Computed values

crystal	space group	functional	result
CdZnBe$_2$Te$_4$	I$\bar{4}$	r²SCAN+rVV10	bulk modulus B 53 GPa
Mg$_2$Ti$_3$Pd$_{23}$	R$\bar{3}$m	r2SCAN	E$_{form}$ -0.44 eV atom⁻¹
ThTe$_3$ (thorium tritelluride)	P2$_1$/m	r²SCAN+D4	magnetic moment per atom 0.00 μB/atom
SrMgSbCl	R$\bar{3}$m	r²SCAN+rVV10	E$_{form}$ -1.67 eV atom⁻¹
PbMg3Be8Te12	P1	HSEsol	computed E$_g$ 1.30 eV
AgGaP$_2$S$_6$	P2$_1$	r²SCAN+rVV10	magnetic moment per atom 0.00 μB/atom
Bi$_4$As$_8$O$_{17}$	Pc	r²SCAN+rVV10	atomic volume 15.6 Å^3/atom
HfGe$_4$O$_{10}$	C2/m	r2SCAN	atomic volume 10.6 Å^3/atom